Simulation summary

Q: What does OFR2 give for the (001) face of orthorhombic Ni3P (space group Cmcm, orthorhombic) (9.9 Å thin film) (remark: doubtful: it includes the strain energy of another functional's geometry)?
A: The γ_surf is 2.13 J/m2.

Task: estimate the HSE06 result for the (001) face of monoclinic Ti2TaMo6 (space group C2/m, monoclinic) (8.2 Å thin film).
Answer: average DOS within approximately ±0.2 eV of the Fermi level 0.704 states/eV per atom